PET-OMat-S (machine-learned potential) gives ZrTi2VO8 in Cmm2 a lowest optical phonon at the zone centre (negative if imaginary) of -100.8 cm⁻¹. WC gives Ba2ZrSnO6 in P4/mmm (+0.5% [100] uniaxial strain) a volume of 15 Å³ per atom. PBEsol predicts that PdIn in R-3m has a density of states within about 0.2 eV of the Fermi level of 0.383 states/eV per atom and a mean Fermi velocity of 8.369 10⁵ m/s. HSE06@PBE gives Sn3S2Se4 in R3 (0.5 GPa) a theoretical band gap of 1.2 eV.